DFT results

Within hybrid DFT (HSE06), Ga4AsBi3 (I-42m) is found to have an E_form of -0.12 eV/atom.
HgBe4Se2Te3 (R3m) was studied in DFT (r2SCAN), where its E_form equals -0.44 eV/atom.